Simulation summary

According to r2SCAN+U, triclinic MgTi3V5O16 in #1 has a shear modulus of elasticity of 68.5 GPa, a Young's modulus of 175 GPa, a negative ratio of transverse to axial strain of 0.28, a mass density of 4.11 g cm⁻³, a bulk modulus of 123 GPa and a universal elastic anisotropy (A_U) of 0.59.